With PBEsol, we obtain for MnFeAl2 (110) (Cmcm) (12.2 Å thick) a mean distance to the nearest neighbour of 2.478 Å, a distance between the film's outermost nuclei of 10.61 Å and a shortest distance between two atoms of 2.407 Å.
With PBEsol, we obtain for a slab model of the (001) surface of ZrIr2Si (thickness: approx. 10 Å, indexing: ordered cell, substitution: Ru for outermost Ir) a mean distance to the nearest neighbour of 2.426 Å, a height between the outermost atoms of 9.460 Å and a distance from a replaced site to the nearest atom of the rest of the film of 2.296 Å.
Calculations on YZnGa3 (100) (I4mm) (12.5 Å thick) with r²SCAN yield a mean distance to the nearest neighbour of 2.612 Å, a distance between the film's outermost nuclei of 10.87 Å and a shortest distance between two atoms of 2.373 Å.
With r²SCAN, we obtain for the (10-10) surface of Nb3V3Pt2 (R32) (10.1 Å film) a mean distance to the nearest neighbour of 2.526 Å, a distance between the film's outermost nuclei of 8.847 Å and a shortest distance between two atoms of 2.408 Å.
With r²SCAN, we obtain for Nb2Si (100) (I4/mcm) (12.3 Å thick) a mean distance to the nearest neighbour of 2.601 Å, a distance between the film's outermost nuclei of 10.61 Å and a shortest distance between two atoms of 2.557 Å.
With HSE06, we obtain for Cd6S2Se3Te (10-10) (P31m) (6.4 Å thick) a mean distance to the nearest neighbour of 2.543 Å, a distance between the film's outermost nuclei of 4.733 Å and a shortest distance between two atoms of 2.452 Å.
With HSE06, we obtain for InGa2AlO6 (110) (C2/c) (13.0 Å thick) a mean distance to the nearest neighbour of 1.856 Å, a distance between the film's outermost nuclei of 12.79 Å and a shortest distance between two atoms of 1.805 Å.
Calculations on the (010) surface of Fe11Si (Cmmm) (5.9 Å film) with PBEsol yield a mean distance to the nearest neighbour of 2.397 Å, a distance between the film's outermost nuclei of 3.993 Å and a shortest distance between two atoms of 2.375 Å.